Simulation summary

According to r2SCAN + dilute-defect thermodynamics, Zr_Al–Al_i complex in zirconium trialuminide (I4/mmm) (most stable configuration found, D0_23 phase) (remark: not checked against measurements) has an effective formation energy at 300 °C in the stoichiometric crystal of 3.68 eV, an E_f^eff (300 °C, 0.2 at.% excess Al) of 5.26 eV and an E_f^eff (300 °C, 0.2 at.% excess Zr) of 2.45 eV.
According to RPBE + dilute-defect thermodynamics, a vacant silicon site in zirconium disilicide (Cmcm) (4-fold Wyckoff position with m2m site symmetry, lowest form of this kind found) (remark: the same calculation in r2SCAN missed its lab check on diffusion in compounds) has an effective formation energy at 300 °C in the stoichiometric crystal of 1.02 eV, an E_f^eff (300 °C, 0.2 at.% excess Si) of 1.53 eV and an E_f^eff (300 °C, 0.2 at.% excess Zr) of 0.00 eV.
According to PBEsol + dilute-defect thermodynamics, a vacant aluminum site in Al2 Ca1 (Fd-3m) (remark: the same calculation in r2SCAN missed its lab check on diffusion in compounds) has an effective formation energy at 300 °C in the stoichiometric crystal of 1.30 eV, an E_f^eff (300 °C, 0.2 at.% excess Al) of 1.75 eV and an E_f^eff (300 °C, 0.2 at.% excess Ca) of 0.76 eV.
According to RPBE + dilute-defect thermodynamics, Sc on Al's site paired with interstitial Al in Al2Sc (Fd-3m) (lowest such form found) (remark: not checked against measurements) has an effective formation energy at 300 °C in the stoichiometric crystal of 4.25 eV, an E_f^eff (300 °C, 0.2 at.% excess Al) of 5.17 eV and an E_f^eff (300 °C, 0.2 at.% excess Sc) of 3.34 eV.
At the RPBE + dilute-defect thermodynamics level, interstitial Si in LuSi (Cmcm) (in an open site, not as a dumbbell, lowest such form found) (remark: not checked against measurements) shows an effective formation energy at 300 °C in the stoichiometric crystal of 3.17 eV, an E_f^eff (300 °C, 0.2 at.% excess Lu) of 5.02 eV and an E_f^eff (300 °C, 0.2 at.% excess Si) of 1.94 eV.
According to RPBE + dilute-defect thermodynamics, the aluminum self-interstitial in Al3 Lu1 (Pm-3m) (in an interstitial hole (non-split), lowest formation energy among the sites found) (remark: not checked against measurements) has an effective formation energy at 300 °C in the stoichiometric crystal of 1.63 eV, an E_f^eff (300 °C, 0.2 at.% excess Al) of 1.29 eV and an E_f^eff (300 °C, 0.2 at.% excess Lu) of 2.11 eV.
At the RPBE + dilute-defect thermodynamics level, Si vacancy in Rh2Si (Pnma) (remark: the same calculation in r2SCAN missed its lab check on diffusion in compounds) shows an effective formation energy at 300 °C in the stoichiometric crystal of 1.35 eV, an E_f^eff (300 °C, 0.2 at.% excess Rh) of 0.46 eV and an E_f^eff (300 °C, 0.2 at.% excess Si) of 3.04 eV.
According to r2SCAN + dilute-defect thermodynamics, Mo vacancy in Mo3Al (Pm-3n) (remark: this method missed its lab check on diffusion in compounds) has an effective formation energy at 300 °C in the stoichiometric crystal of 3.27 eV, an E_f^eff (300 °C, 0.2 at.% excess Al) of 2.93 eV and an E_f^eff (300 °C, 0.2 at.% excess Mo) of 3.61 eV.
At the r2SCAN + dilute-defect thermodynamics level, a vacant silicon site in Ru2 Si1 (Pnma) (remark: this method missed its lab check on diffusion in compounds) shows an effective formation energy at 300 °C in the stoichiometric crystal of 2.81 eV, an E_f^eff (300 °C, 0.2 at.% excess Ru) of 2.10 eV and an E_f^eff (300 °C, 0.2 at.% excess Si) of 3.52 eV.
At the RPBE + dilute-defect thermodynamics level, a vacant aluminum site in Al3 Ni1 (Pnma) (site symmetry 1, multiplicity 8) (remark: the same calculation in r2SCAN missed its lab check on diffusion in compounds) shows an effective formation energy at 300 °C in the stoichiometric crystal of 1.41 eV, an E_f^eff (300 °C, 0.2 at.% excess Al) of 1.73 eV and an E_f^eff (300 °C, 0.2 at.% excess Ni) of 1.17 eV.
According to PBEsol + dilute-defect thermodynamics, a vacant aluminum site in Al3 Ni2 (P-3m1) (Wyckoff site with 1 equivalent positions per conventional cell, oriented site-symmetry symbol -3m.) (remark: the same calculation in r2SCAN missed its lab check on diffusion in compounds) has an effective formation energy at 300 °C in the stoichiometric crystal of 2.99 eV, an E_f^eff (300 °C, 0.2 at.% excess Al) of 3.20 eV and an E_f^eff (300 °C, 0.2 at.% excess Ni) of 2.64 eV.
At the r2SCAN + dilute-defect thermodynamics level, the silicon self-interstitial in rhodium monosilicide (P213) (Si–Si dumbbell centered on the Si lattice site, lowest-energy dumbbell identified) (remark: not checked against measurements) shows an effective formation energy at 300 °C in the stoichiometric crystal of 5.54 eV, an E_f^eff (300 °C, 0.2 at.% excess Rh) of 6.62 eV and an E_f^eff (300 °C, 0.2 at.% excess Si) of 4.41 eV.